DFT results

## the reaction RuO(chd)* → RuO* + chd* on Ru(0001), chd: 1,3-cyclohexadiene
rev-vdW-DF2 results
remark: this method missed its lab check; an adsorbate's ring lies on the surface, and has nearly left its metal; the barrier may be too low, as DFT didn't follow the whole path
ETS − EIS, with the adsorbed reactant as initial state: 0.91 eV

## clean AlN(10-10) slab, reaction B(C2H5)3(g) → B(C2H5)2* + C2H5* (dissociative adsorption; B(C2H5)2 goes to the N atom and C2H5 to the Al atom) at two top atoms that face each other across a trough (bare Al and bare N), computational cell spanning 1.23 nm^2
HSE06-D3(BJ)//r2SCAN+rVV10 results
remark: r2SCAN+rVV10 missed its lab check on barriers
reaction barrier with respect to the adsorbed initial state: 0.35 eV
ΔETS (vs. separated reactants): -1.92 eV
activation barrier for the reverse reaction: 0.27 eV
largest energy rise from any state to any later state along the reaction coordinate: 0.35 eV